A Mo interstitial defect in monoclinic ScAl<sub>7</sub>N<sub>8</sub> in Cm, monoclinic (ordered phase of the alloy) was studied in r2SCAN with HSE06 band edges (remark: a lower state may be missing; an unsure finite-size correction; such peaks were too low in GaN), where its free-to-bound emission peak (radiative hole capture, initial q = +1) equals 2.16 eV.